First-principles data

r2SCAN predicts that monoclinic SrMg3TiN4 in Cm, #8 has a magnitude of C_Q(Ti) of 25.5 MHz and a highest nuclear quadrupole resonance frequency of titanium of 5.29 MHz.
r2SCAN+rVV10 gives KLiCeBr6 in P-31c a magnitude of C_Q(Br) of 58.4 MHz and a highest nuclear quadrupole resonance frequency of bromine of 30.8 MHz.
r2SCAN gives rhombohedral BaGe(IO3)6 in R3, #146 a magnitude of C_Q(Ge) of 0.633 MHz and a highest nuclear quadrupole resonance frequency of germanium of 0.106 MHz.
r2SCAN gives HfTiSi4 in Amm2 a magnitude of C_Q(Ti) of 4.63 MHz and a highest nuclear quadrupole resonance frequency of titanium of 0.974 MHz.
r2SCAN gives monoclinic Sc6GeAs2Te3 in C2/m, #12 a magnitude of C_Q(As) of 1.81 MHz and a highest nuclear quadrupole resonance frequency of arsenic of 0.910 MHz.
r2SCAN gives KLiSn in I4/mmm a magnitude of C_Q(Li) of 0.211 MHz, a highest nuclear quadrupole resonance frequency of lithium of 0.117 MHz, an EFG V_zz (Sn) of -1.02 ×10²¹ V/m² and an electric field gradient asymmetry η at the tin nucleus of 0.00.
r2SCAN+rVV10 gives monoclinic RbGeSbSe3 in P2_1/m, #11 a magnitude of C_Q(Ge) of 38.7 MHz, a highest nuclear quadrupole resonance frequency of germanium of 6.43 MHz, an EFG V_zz (Sb) of 0.99 ×10²¹ V/m², an electric field gradient asymmetry η at the antimony nucleus of 0.78, a magnitude of C_Q(Sb) of 13.0 MHz and a highest nuclear quadrupole resonance frequency of antimony of 3.56 MHz.
r2SCAN predicts that tetragonal Eu2CoAl4Ge2 in I4/mmm, #139 has a magnitude of C_Q(Co) of 4.32 MHz, a highest nuclear quadrupole resonance frequency of cobalt of 0.926 MHz, an EFG V_zz (Al) of 3.32 ×10²¹ V/m², an electric field gradient asymmetry η at the aluminum nucleus of 0.67, a magnitude of C_Q(Al) of 11.8 MHz and a highest nuclear quadrupole resonance frequency of aluminum of 3.29 MHz.
r2SCAN predicts that monoclinic TiMoSb4 in Cm, #8 has a magnitude of C_Q(Mo) of 3.76 MHz and a highest nuclear quadrupole resonance frequency of molybdenum of 1.03 MHz.
r2SCAN gives hexagonal CaLa5Ga3 in P6_3/mcm, #193 a magnitude of C_Q(Ga) of 4.07 MHz and a highest nuclear quadrupole resonance frequency of gallium of 2.34 MHz.
r2SCAN gives rhombohedral NiMnTe6 in R-3, #148 a magnitude of C_Q(Mn) of 13.5 MHz, a highest nuclear quadrupole resonance frequency of manganese of 4.05 MHz, an EFG V_zz (Te) of 25.7 ×10²¹ V/m² and an electric field gradient asymmetry η at the tellurium nucleus of 0.84.
r2SCAN+rVV10 predicts that monoclinic Cs3Rb2InBr6 in C2/m, #12 has a magnitude of C_Q(In) of 14.4 MHz and a highest nuclear quadrupole resonance frequency of indium of 2.38 MHz.
r2SCAN+rVV10 gives K2MgSnCl6 in P21/c a magnitude of C_Q(Mg) of 0.856 MHz, a highest nuclear quadrupole resonance frequency of magnesium of 0.230 MHz, an EFG V_zz (Sn) of -0.92 ×10²¹ V/m² and an electric field gradient asymmetry η at the tin nucleus of 0.83.
r2SCAN+rVV10 predicts that C6H38B2MgN18 in R-3 has a magnitude of C_Q(B) of 0.284 MHz, a highest nuclear quadrupole resonance frequency of boron of 0.142 MHz, an EFG V_zz (C) of 3.01 ×10²¹ V/m² and an electric field gradient asymmetry η at the carbon nucleus of 0.58.
r2SCAN predicts that Ti4GaGeN2 in P-6m2 has a magnitude of C_Q(Ge) of 92.8 MHz, a highest nuclear quadrupole resonance frequency of germanium of 15.5 MHz, an EFG V_zz (N) of 0.15 ×10²¹ V/m², an electric field gradient asymmetry η at the nitrogen nucleus of 0.00, a magnitude of C_Q(N) of 0.074 MHz and a highest nuclear quadrupole resonance frequency of nitrogen of 0.055 MHz.
r2SCAN predicts that rhombohedral Ba2PdCuAl6 in R-3m, #166 has a magnitude of C_Q(Pd) of 2.89 MHz, a highest nuclear quadrupole resonance frequency of palladium of 0.867 MHz, an EFG V_zz (Cu) of 0.98 ×10²¹ V/m², an electric field gradient asymmetry η at the copper nucleus of 0.00, a magnitude of C_Q(Cu) of 5.20 MHz and a highest nuclear quadrupole resonance frequency of copper of 2.60 MHz.
r2SCAN+rVV10 gives orthorhombic La2SbN in Pnma, #62 a magnitude of C_Q(N) of 0.926 MHz and a highest nuclear quadrupole resonance frequency of nitrogen of 0.886 MHz.
r2SCAN+rVV10 predicts that orthorhombic La2MgBi5 in Cmmm, #65 has a magnitude of C_Q(Mg) of 3.42 MHz and a highest nuclear quadrupole resonance frequency of magnesium of 0.913 MHz.
r2SCAN predicts that orthorhombic LaNi2Al2 in Fddd, #70 has a magnitude of C_Q(Ni) of 19.4 MHz, a highest nuclear quadrupole resonance frequency of nickel of 10.6 MHz, an EFG V_zz (Al) of 2.70 ×10²¹ V/m², an electric field gradient asymmetry η at the aluminum nucleus of 0.36, a magnitude of C_Q(Al) of 9.56 MHz and a highest nuclear quadrupole resonance frequency of aluminum of 2.80 MHz.
r2SCAN gives tetragonal Mg5ZnGa in P4/mmm, #123 a magnitude of C_Q(Ga) of 14.2 MHz and a highest nuclear quadrupole resonance frequency of gallium of 7.09 MHz.
r2SCAN predicts that Pd6CuAs in I4/mmm has a magnitude of C_Q(As) of 17.2 MHz and a highest nuclear quadrupole resonance frequency of arsenic of 8.59 MHz.
r2SCAN gives Ba3Ni4In4 in I-43m a magnitude of C_Q(Ni) of 1.53 MHz, a highest nuclear quadrupole resonance frequency of nickel of 0.765 MHz, an EFG V_zz (In) of -18.5 ×10²¹ V/m², an electric field gradient asymmetry η at the indium nucleus of 0.00, a magnitude of C_Q(In) of 345 MHz and a highest nuclear quadrupole resonance frequency of indium of 57.5 MHz.
r2SCAN+rVV10 gives trigonal Rb2LiRhCl6 in P-3m1, #164 a magnitude of C_Q(Cl) of 36.2 MHz and a highest nuclear quadrupole resonance frequency of chlorine of 18.1 MHz.
r2SCAN+rVV10 gives hexagonal CrMoSe2S2 in P-6m2, #187 a magnitude of C_Q(S) of 9.56 MHz and a highest nuclear quadrupole resonance frequency of sulfur of 4.78 MHz.